When the monoclinic Hf₂ZrO (010) surface [Cc, No. 9] is calculated with DFT (r2SCAN), the work function is 3.68 eV.

We ran r2SCAN, against HSE06's band edges on the O vacancy in orthorhombic Ge₂SiO₆ [Ibam, No. 72] and found that its E_C − E_D of the O vacancy is 4.37 eV and its deepest defect level measured from the nearest band edge is 1.53 eV.